[ωB97X-D3(BJ)] gaseous CF3OCHF2, name: difluoromethyl trifluoromethyl ether: zero-point energy = 1.167 eV
[ωB97X-D3(BJ)] gaseous MgCl(OEt), name: chloro(ethoxo)magnesium: zero-point energy = 1.949 eV